Simulation summary

amorphous indium gallium oxide with an atomic In:Ga ratio of 1:2, O atom (bonded to 2 In and 2 Ga at 1.95 to 2.39 Å), quenched sample no. 3, free of defects
functional: r²SCAN
remark: such values missed their lab check; a learned potential made the glass
quadrupole coupling C_Q of ¹⁷O: -2.48 MHz
field-gradient asymmetry η: 0.65

amorphous In-Zn oxide (In:Zn = 2:1), O atom (bonded to 3 In at 2.13 to 2.17 Å), defect-free, quenched sample 5
functional: r²SCAN
remark: such values missed their lab check; a learned potential made the glass
quadrupole coupling C_Q of ¹⁷O: 4.51 MHz
field-gradient asymmetry η: 0.43

amorphous gallium zinc oxide with an atomic Ga:Zn ratio of 5:1, O atom (bonded to 2 Ga and 1 Zn; 2.87 Å from the defect) at an O vacancy holding one H (charge -1; as H on metal; the missing O was bonded to 3 Ga; nearest metals Ga at 1.8 Å, Ga at 1.8 Å, Ga at 1.9 Å, Zn at 3.6 Å and Ga at 3.6 Å)
functional: HSE06 on r2SCAN geometries
remark: such values missed their lab check; a learned potential made the glass; metals trap two of the electrons
quadrupole coupling C_Q of ¹⁷O: 5.34 MHz

amorphous gallium zinc oxide with an atomic Ga:Zn ratio of 1:1, O atom (bonded to 2 Ga and 2 Zn; 2.57 Å from the defect) at an O vacancy with one H 2.5 Å away (charge -1; as H on metal; the missing O was bonded to 1 Ga and 2 Zn; the metals nearest to the vacant site are Ga at 1.6 Å, Zn at 1.7 Å, Zn at 2.2 Å, Ga at 2.9 Å and Ga at 3.3 Å)
functional: r²SCAN
remark: such values missed their lab check; a learned potential made the glass; metals trap two of the electrons
quadrupole coupling C_Q of ¹⁷O: 2.02 MHz
field-gradient asymmetry η: 0.43

amorphous indium gallium oxide with an atomic In:Ga ratio of 1:5, O atom (bonded to 3 Ga; 2.88 Å from the defect) at an O vacancy holding one H (charge +1; as H on metal; the missing O was bonded to 3 Ga; nearest metals Ga at 1.7 Å, Ga at 2.1 Å, Ga at 2.2 Å, Ga at 3.4 Å and Ga at 3.6 Å)
functional: r²SCAN
remark: such values missed their lab check; a learned potential made the glass; the structure isn't a minimum in HSE06
quadrupole coupling C_Q of ¹⁷O: 6.97 MHz
field-gradient asymmetry η: 0.08

amorphous In-Ga-Zn-O (In:Ga:Zn = 1:4:1), O atom (bonded to 1 In, 1 Ga and 1 Zn at 1.84 to 2.08 Å), quenched sample no. 6, free of defects
functional: r²SCAN
remark: such values missed their lab check; a learned potential made the glass
quadrupole coupling C_Q of ¹⁷O: 4.64 MHz
field-gradient asymmetry η: 0.69

amorphous In-Ga-Zn-O (In:Ga:Zn = 2:1:3), O atom (bonded to 2 In, 1 Ga and 1 Zn; 2.83 Å from the defect) at interstitial H (charge +1; as a hydroxyl; nearest metals Ga at 2.5 Å, In at 2.5 Å, Ga at 2.8 Å, Zn at 2.9 Å and In at 2.9 Å)
functional: r²SCAN
remark: such values missed their lab check; a learned potential made the glass; the sign means little, as η is near 1
quadrupole coupling C_Q of ¹⁷O: 2.80 MHz
field-gradient asymmetry η: 0.95

amorphous In-Ga-Zn-O (In:Ga:Zn = 2:3:1), O atom (bonded to 3 Ga; 3.60 Å from the defect) at interstitial H (charge -1; as a hydroxyl; nearest metals In at 2.3 Å, Ga at 2.5 Å, Ga at 2.6 Å, Ga at 2.7 Å and Zn at 3.0 Å)
functional: r²SCAN
remark: such values missed their lab check; a learned potential made the glass; metals trap two of the electrons, and in HSE06 such forms are almost never as stable as charge +1; includes a lasting rearrangement of the glass
quadrupole coupling C_Q of ¹⁷O: 4.56 MHz
field-gradient asymmetry η: 0.57

amorphous gallium zinc oxide with an atomic Ga:Zn ratio of 2:1, O atom (bonded to 3 Ga at 1.86 to 1.95 Å), quenched sample no. 8, free of defects
functional: HSE06 on r2SCAN geometries
remark: such values missed their lab check; a learned potential made the glass
quadrupole coupling C_Q of ¹⁷O: 7.16 MHz